At the transition-state theory on r2SCAN+rVV10 (no better than guessing on published processes) level, the initial uptake of dicarbonyl(methylcyclopentadienyl)(nitrosyl)molybdenum after the inhibitor bis(dimethylamino)dimethylsilane (100 Pa; a full layer wherever it stays) on Mo(110) (bare) against a-Si3N4 terminated by NH2 at 4.3 per nm² and NH at 4.3 per nm² (precursor supplied at 10 Pa) (remark: this method missed its lab check on sticking probabilities; first steps on ideal surfaces, not a film's selectivity; one patch of a glass that a learned potential made; the slab has a lower form; this approach missed its lab check on selectivity; uptake on Mo(110) is rough) shows a log10 of the uptake selectivity for Mo(110) over Si3N4 (ratio of rates) at 150 °C of 7.0, a log10 of the uptake selectivity for Mo(110) over Si3N4 (ratio of rates) at 250 °C of 5.6 and a log10 of the uptake selectivity for Mo(110) over Si3N4 (ratio of rates) at 350 °C of 4.7.